Computed values

| Compound | Symmetry | System | Method | Remark | Substitution energy E_sub [eV] |
|---|---|---|---|---|---|
| LaBiAl2O6 (lanthanum bismuth aluminum oxide) | Imm2, No. 44 | silicon on the bismuth site (SiBi), 1 out of 4 | DFT-r2SCAN | - | -0.2 |
| AgCuPS4 | I-4, No. 82 | germanium on the phosphorus site (GeP), 1 out of 5 | PET-MAD-S 1.6 (machine-learned potential) | - | 0.6 |
| EuH2C2O6 | Amm2 | Si substituting for C (site 1 of 3), 1 in 8 | GAM | doubtful: it includes the strain energy of another functional's geometry | -0.6 |
| ordered In0.75Ga0.25As0.75Sb0.25 | R3m, No. 160 | iron on the gallium site (FeGa), 1 out of 4 | PET-OMat-S (machine-learned potential) | - | 1.8 |
| Cu2GeTe3 | Cm, No. 8 | boron on the germanium site (BGe), 1 out of 5 | DFT-HSE06 | doubtful: it includes the strain energy of another functional's geometry | 1.2 |
| Chevrel-phase SrMo6Se8 | - | chlorine on the selenium site (ClSe) (3-fold site), 1 out of 16 | optPBE-vdW | doubtful: it includes the strain energy of another functional's geometry | -0.9 |
| HfS3 (hafnium sulfide) | P21/m, No. 11 | lutetium on the hafnium site (LuHf), 1 out of 8 | r2SCAN+D3(BJ) | - | 0.6 |
| ordered Hf1.5Zr0.5Rh | P4mm, No. 99 | tantalum on the hafnium site (TaHf) (next to 5 Hf, 4 Rh and 4 Zr), 1 out of 12 | MACE-MPA-0 (machine-learned potential) | - | 0.6 |
| NaInGe | F-43m | Hg substituting for Na, 1 in 8 | DFT-r2SCAN | - | 1.5 |
| GeO2 | I-4, No. 82 | nitrogen on the oxygen site (NO) (site 2 of 2), 1 out of 24 | MACE-MPA-0 (machine-learned potential) | - | 4.5 |
| AgAsO3 | R-3, No. 148 | lithium on the silver site (LiAg), 1 out of 8 | DFT (LDA) | doubtful: it includes the strain energy of another functional's geometry | -3.5 |
| antiferrodistortive SrTiO3 | - | molybdenum on the titanium site (MoTi), 1 out of 8 | DFT-HSE06 | - | 4.4 |